Simulation summary

formula; system; theory; remark; result
monoclinic HfO2(010) between W(110) electrodes; "O atom (bonded to 1 W at 1.97 Å and 2 Hf at 2.02 to 2.07 Å; 2.0 Å into the monoclinic HfO2(010) from the electrode's outer plane) in a stack"; r2SCAN ΔSCF; "atoms' shifts narrowly missed their lab check; one small model of the interface; the shift's zero is unsure by a few tenths of an eV"; O 1s CLS vs. mean BE in m-HfO₂(010) at 3–5.5 Å from the metal -0.44 eV
a-InGaZnO₄; "O atom (neighbours Ga at 1.85 Å (which has 5 O), Zn at 2.02 Å (4 O), In at 2.09 Å (4 O); 3.32 Å from the defect) at an O vacancy holding two H (charge 0; as two H on metals; the missing O was bonded to 2 In and 1 Ga; nearest metals In at 2.0 Å, Ga at 2.0 Å, In at 2.9 Å, Ga at 3.6 Å and Ga at 3.9 Å)"; r2SCAN ΔSCF; "not checked against measurements; a learned potential made the glass; includes a lasting rearrangement of the glass"; EB(O 1s) − ⟨EB(O 1s, defect-free film)⟩ -0.43 eV